DFT results

DFT (r2SCAN) gives Ga₃Rh₄Si (space group I4/mmm) a ΔH_f of -0.69 eV per atom.